DFT results

amorphous mixed oxide of indium, gallium and zinc in the atomic proportions 2:1:1, Ga atom (bonded to 4 O; 3.09 Å from the defect) at an O vacancy (charge +2; the missing O was bonded to 3 In and 1 Zn; nearest metals Zn at 2.1 Å, In at 2.2 Å, In at 2.8 Å, In at 2.9 Å and Ga at 3.1 Å); HSE06 on r2SCAN geometries (remark: such values missed their lab check; a learned potential made the glass; includes a lasting rearrangement of the glass); ⁷¹Ga quadrupolar coupling constant C_Q 14.5 MHz
Ce-substituted Pca2₁ Hf0.5Zr0.5O2, 6.25% of cation sites, (111) thin film, in-plane biaxial strain +1%, one Hf15Zr15Ce2O64 quasirandom supercell, homogeneous ferroelectric switching with the path passing through the tetragonal polymorph; PBEsol (remark: not checked against measurements); polarisation switching barrier 42.8 meV per formula unit; energy of the polarization-reversed state with respect to the starting state, for a fixed dopant arrangement -0.5 meV per formula unit; ½ΔP on switching, c-axis component 49.4 μC/cm2
transition structure for formation of MoHCl4 and SiCl(CH3)3 via gas-phase ligand exchange of MoCl5 with SiH(CH3)3, doublet pathway; ωB97X-D3(BJ); length of the developing silicon–chlorine bond 2.61 Å; BO_Mayer(Si–Cl) of the forming bond 0.37
cleavage by aqueous HF2⁻ of the Si–N bond in the hydrogen-rich nitride or polysilazane cluster model SiH3-NHSiH3, 1 M etchant, 3 more waters treated explicitly, associative channel; PBE0-D3(BJ)/SMD//B3LYP-D4 (remark: this method missed its lab check; ωB97M-V's Si-N barriers are far below those from measured etch rates); Gibbs free energy of activation ΔG‡ at 25 °C for the greatest climb from the reactants or any previously reached minimum 47.4 kJ mol⁻¹; log10 of the reaction rate per bond in 1/s from the Eyring equation at 25 °C with 1 M etchant 4.5
CHCHC(ads) → CCHC(ads) + H(ads) on the Rh(211) surface; rev-vdW-DF2 (remark: not checked against measurements); Δ_rE for separately adsorbed species 0.36 eV
hydroxyl-terminated α-Al2O3(0001) (15.3 μ-OH/nm²), band of the skeletal bend at Al bonded to six O (mixed with the antisymmetric Al-O stretch of O bonded to two Al and Hf; skeletal bend at Hf bonded to six O; one mode per cell) at the reacting site after the step O-H* + Hf(OMe)4 → O-Hf(OMe)3* + MeOH, slab model with a cell area of 1.4 nm²; rev-vdW-DF2 (remark: such values missed their lab check in r2SCAN+rVV10; the product may have lower forms; less sure, as it couples to atoms that were held); wave number (harmonic) 619 cm^-1
α-cristobalite SiO2(101) slab with a single-silanol surface coverage of 4.9 per nm², ordered monolayer of the silanetriol C7H10O3Si (O-H* + R-Si(OH)3 → O-Si(OH)2R* + H2O, R = benzyl); r2SCAN+rVV10 on rev-vdW-DF2 geometries (remark: this kind of calculation missed its lab check; the silanes aren't cross-linked); most favorable packing density by energy per molecule (2.45 or 4.9) 2.45 molecules/nm²
amorphous InGaZnO4, O atom (bonded to 1 In, 1 Ga and 1 Zn; 2.62 Å from the defect) at interstitial H (charge +1; as a hydroxyl; nearest metals In at 2.6 Å, In at 2.7 Å, Ga at 3.0 Å, Ga at 3.0 Å and Zn at 3.4 Å); LAK on r2SCAN geometries (remark: such values missed their lab check; a learned potential made the glass); nuclear quadrupole coupling constant C_Q of ¹⁷O 4.71 MHz